First-principles data

compound  symmetry  case  theory  remark  relative energy taking the Cm atomic ordering with 56% unlike-species pairs as zero [meV/atom]
monoclinic SSe3SiSn2  Cm  Cm order with 33% unlike pairs  DFT-LDA  doubtful: it includes the strain energy of another functional's geometry  -7.255